Simulation summary

film of Bi₂GeO₅(100) (Cmc2₁) on HfSe₃(001) (P2₁/m) by r2SCAN+rVV10 => ideal work of separation 0.30 J/m2, d_min (film–substrate) 3.15 Å, interface dipole potential 0.35 eV
film of FeP₂(010) (Pnnm) on Si₂CN₄(100) (Aea2) by r2SCAN+rVV10 => ideal work of separation 1.28 J/m2, d_min (film–substrate) 1.68 Å, interface dipole potential 0.27 eV
film of LiBr(100) (Fm3̄m) on ZrO₂(100) (P4₂/nmc) by r2SCAN+rVV10 => ideal work of separation 0.57 J/m2, d_min (film–substrate) 1.88 Å, interface dipole potential 0.24 eV
TiN(001) in contact with ZrSiO₄(101) (zircon structure) by r2SCAN+rVV10 (remark: this method failed a lab check: a work of adhesion's change between two substrates) => ideal work of separation 1.24 J/m2, effective work of adhesion min(W_sep, 2γ_metal) 1.24 J/m2, contact angle θ 108 degrees
film of ZnGeO₃(0001) (R3̄) on Ge₂As₂Te₅(0001) (P3̄m1) by r2SCAN+rVV10 => ideal work of separation 0.58 J/m2, d_min (film–substrate) 2.75 Å, interface dipole potential 0.81 eV
film of Bi₂Se₃O₁₀(110) (C2/c) on Bi₂O₂Se(103) (I4/mmm) by r2SCAN+rVV10 => ideal work of separation 0.51 J/m2, d_min (film–substrate) 2.11 Å, interface dipole potential 0.76 eV
film of HfTe₃(001) (P2₁/m) on Cu₃Al(100) (Pmmn) by r2SCAN+rVV10 => ideal work of separation 0.83 J/m2, d_min (film–substrate) 2.65 Å, work function of HfTe₃ minus that of Cu₃Al 0.18 eV
film of IrGe(001) (Pnma) on CaMoO₄(001) (I4₁/a) by r2SCAN+rVV10 (remark: this method failed a lab check: work of separation) => ideal work of separation 0.55 J/m2
Pb(001) in contact with Nb₂O₅(110) (B-type pentoxide structure) by r2SCAN+rVV10 (remark: this method failed a lab check: a work of adhesion's change between two substrates) => ideal work of separation 0.50 J/m2, effective work of adhesion min(W_sep, 2γ_metal) 0.50 J/m2, contact angle θ 85 degrees
film of AlF₃(112̄0) (R3̄c) on Ba₃As₁₄(010) (P2₁/c) by r2SCAN+rVV10 => ideal work of separation 0.54 J/m2, d_min (film–substrate) 2.51 Å, interface dipole potential 1.67 eV
film of NdBO₃(101) (Pnma) on Si₂N₂O(110) (Cmc2₁) by r2SCAN+rVV10 => ideal work of separation 2.27 J/m2, d_min (film–substrate) 1.70 Å, interface dipole potential -2.45 eV
film of Ni₂Si(100) (Pnma) on Cu₂CdSiSe₄(010) (Pmn2₁) by r2SCAN+rVV10 (remark: this method failed a lab check: work of separation) => ideal work of separation 1.66 J/m2
I4/mmm Mn3Ga(001) on I4/mmm BaO2(001) by r2SCAN+rVV10 (remark: this method failed a lab check: work of separation) => ideal work of separation 3.92 J/m2
P42/mnm IrO2(100) on Pa-3 SrN2O6(110) by r2SCAN+rVV10 (remark: this method failed a lab check: work of separation) => ideal work of separation 1.10 J/m2
P-4m2 AlGaAs2(112) [zincblende (110)] on Pnma LaLuO3(100) by r2SCAN+rVV10 => ideal work of separation 1.74 J/m2, d_min (film–substrate) 1.77 Å, interface dipole potential 1.64 eV
film of Co₂MnGe(110) (Fm3̄m) on HfGeTe₄(010) (Cmc2₁) by r2SCAN+rVV10 (remark: this method failed a lab check: work of separation) => ideal work of separation 0.99 J/m2
film of GeSb₂Te₄(0001) (R3̄m) on Sr₃P₄(010) (Fdd2) by r2SCAN+rVV10 => ideal work of separation 0.47 J/m2, d_min (film–substrate) 2.85 Å, interface dipole potential 1.11 eV
Bi(0001) in contact with V-terminated VB₂(0001) (aluminium diboride structure) by r2SCAN+rVV10 => ideal work of separation 1.72 J/m2, effective work of adhesion min(W_sep, 2γ_metal) 0.62 J/m2, contact angle θ 0 degrees, metal–substrate distance 2.38 Å
I4/mcm W2B(101) on P63/mmc La(0001) by r2SCAN+rVV10 => ideal work of separation 3.39 J/m2, d_min (film–substrate) 2.64 Å, work function of W₂B minus that of La 1.14 eV
film of Sc₃InN(111) (Pm3̄m) on Ta₄AlC₃(0001) (P6₃/mmc) by r2SCAN+rVV10 => ideal work of separation 4.40 J/m2, d_min (film–substrate) 2.25 Å, work function of Sc₃InN minus that of Ta₄AlC₃ -0.34 eV
film of Cu₂HgSiSe₄(010) (Pmn2₁) on YF₃(101) (Pnma) by r2SCAN+rVV10 => ideal work of separation 0.43 J/m2, d_min (film–substrate) 2.24 Å, interface dipole potential -0.10 eV
film of HfPdSn(110) (F4̄3m) on YPO₄(100) (I4₁/amd) by r2SCAN+rVV10 => ideal work of separation 1.62 J/m2, d_min (film–substrate) 2.09 Å, interface dipole potential 0.58 eV
film of Hf₃Te₂(001) (I4/mmm) on AgTaF₆(001) (P4₂/mcm) by r2SCAN+rVV10 (remark: this method failed a lab check: work of separation) => ideal work of separation 0.52 J/m2
R-3m Bi4Se3(0001) on Cmce Bi2TeO6(111) by r2SCAN+rVV10 (remark: this method failed a lab check: work of separation) => ideal work of separation 0.71 J/m2